Computed values

[r²SCAN] coincidence interface of tetragonal MoSi2(110) with β-Si3N4(0001), 3:1 coincidence cell, rotation angle 29.9°, Si3N4 strained by 3.1% and 2.8% (remark: not checked against measurements; an idealized interface; a lower structure may exist): work of cleaving inside the MoSi2, leaving its interfacial layer attached = 3.57 J/m²
[PBEsol] coincidence interface of tetragonal MoSi2(110) with N-terminated TiN(111), 4:9 coincidence cell, rotation angle 0.1°, TiN strained by 0.9% and 0.6% (remark: not checked against measurements; an idealized interface; a lower structure may exist): work of cleaving inside the MoSi2, leaving its interfacial layer attached = 4.60 J/m²